- F-43m GaSb containing 5.5×10²⁰ cm⁻³ of Be_Ga defects (3.12% of Ga sites), periodic array of neutral dopants, at the undoped r2SCAN+rVV10 lattice, no spin-orbit coupling: LAK on r²SCAN geometries (remark: the same calculation in HSE06 missed its lab check) energy upshift ΔE of the fundamental absorption edge 0.494 eV, hole Drude effective mass 0.329 m0, plasma energy E_p without background dielectric screening 1.52 eV
- zinc blende AlN with As on 2.08% of the anion sites, stress-free, Al48N47As cell: HSE06 on r²SCAN+rVV10 geometries (remark: not checked against measurements) ΔE_v relative to wurtzite (anion alignment) -0.18 eV, conduction band minimum relative to that of the wurtzite phase, anion-aligned -1.36 eV
- the gas-phase protolysis Ni(CH2CHCH2)Cp + CH3C(O)OH → Ni(CH3C(O)O)Cp + CH3CHCH2: PBE0-D3(BJ)//ωB97X-D3(BJ) (remark: the same calculation in ωB97M-V missed its lab check on transition metals' reaction enthalpies) enthalpy of reaction at 298 K -47.5 kJ/mol
- indium gallium zinc oxide (No. 160), Rh atom occupying an In lattice site, ordered model, neutral: r²SCAN + T-matrix (remark: not checked against measurements; the real, disordered material conducts heat much less well) lowest phonon resonance frequency (sharp or broad resonance) in the scattering phase shifts 4.0 THz